Simulation summary

We ran HSE06 on an O_Sb center in orthorhombic Sr2MgSb2 (strontium magnesium antimonide) in Cmc2_1, #36 (site 4a: 0 0.17 0.74) and found that its trap level Et − Ev (0/+) is 1.09 eV, its donor ionization energy (0/+) is 0.27 eV, its acceptor ionization energy (-/0) is 1.31 eV and its trap depth Ec − Et (-/0) is 0.06 eV.